- NiIr3Si2 (P-4m2): r2SCAN theoretical energy band gap 0.00 eV
- ordered LaTe₀.₇₅S₀.₂₅ (R3̄m), wavelength: 633, thickness: 10: r²SCAN, for the best-conducting or the mean polarisation (remark: above a zero of ε1 at 2.04 eV that is too damped to count) first plasmon energy Ep (best-conducting or mean polarisation) 11.03 eV
- Mg5Ag4Bi (P4/mmm): r2SCAN shear modulus G 17 GPa, Young's modulus (Y) 47 GPa
- NiTeO₄ (P2/c): derived from displacements and Berry phases for the dielectric response (r²SCAN+U) wavenumber of the lowest infrared-active vibration 183 1/cm
- Pd₂Rh₇Pr₃ (R3̄m): r2SCAN ΔEf -0.56 eV/atom
- NdCd₄O₁₀B₃ (Cm), (010) face: r2SCAN surface energy per unit area 1.31 J/m^2
- InScO₃ (R3̄): Boltzmann equation in the hybrid HSE06 proportion of lattice thermal conductivity due to interband phonon tunnelling at room temperature (Boltzmann transport, HSE06) 3.19 %, lattice thermal conductivity anisotropy ratio κ_max/κ_min at room temperature (BTE, HSE06) 1.03, HSE06 Boltzmann-transport lattice thermal conductivity κl along the poorest-conducting direction at room temperature 10.74 W/m-K, average phonon linewidth-to-frequency ratio at room temperature from the Boltzmann transport equation with HSE06 1.80 %, directionally averaged HSE06 κL at room temperature 11.0 W/m-K
- ScY₃O₆ (Ia3̄), temperature: 600: Boltzmann equation in r²SCAN lattice thermal conductivity (κxx + κyy + κzz)/3 at 600 K in r2SCAN 4.49 W/m-K, r2SCAN BTE phonon thermal conductivity κph in the direction of poorest heat conduction at 600 K 4.49 W/m-K, lattice thermal conductivity anisotropy ratio κ_max/κ_min at 600 K (BTE, r2SCAN) 1.00, mean ratio of phonon line width to phonon frequency at 600 K (DFT-BTE, r2SCAN) 3.95 %, off-diagonal share of the lattice thermal conductivity at 600 K from r2SCAN Boltzmann transport 21.05 %
- D019 InTi₃ (P6₃/mmc): r2SCAN median-to-maximum ratio of the plasma frequencies along the three principal axes 0.67, solar absorptivity of a planar surface 42 %, visible light transmittance of a film 200 nm thick 0.00 %, localized surface plasmon resonance quality factor −ε1/ε2 at 555 nm 0.00, reflectance at 555 nm 49 %, ΔR between polarizations at 555 nm 2 points
- V₄Li₂O₁₁ (C2): r²SCAN+D4 ΔEf -2.54 eV/atom
- La2MgTiO6 (P21/c): the Bethe-Salpeter equation (on r²SCAN's bands) BSE-calculated electron–hole binding energy of the lowest-lying spin-singlet exciton 0.851 eV, first bright exciton energy above S1 85 meV, energy difference ΔE between the first non-dark singlet state and the lowest singlet state 17 meV, first bright exciton's total oscillator strength 0.25 per nm³, polarization-maximized oscillator strength of the lowest bright excitonic transition 0.8 per nm³, exciton singlet–triplet splitting 103.9 meV
- half-Heusler CoVGe: r2SCAN εs 40.1